Crystal	Space group	Method	Formation enthalpy [eV atom⁻¹]
In3Al2P2As3	R3m	DFT-HSE06	-0.44